Computed values

Task: estimate the r²SCAN result for tetragonal HfNb₂Ga₂(100) [P4/mbm] (17.5 Å thick).
Answer: near-Fermi-level density of states (DOS, window half-width ≈ 0.2 eV) 0.800 states/eV per atom

Task: estimate the WC result for neutral arsenic on the tin site in tetragonal SnAs [I4mm] (Sn-rich limit, 32-atom supercell) (remark: doubtful: it includes the strain energy of another functional's geometry).
Answer: defect formation energy 0.8 eV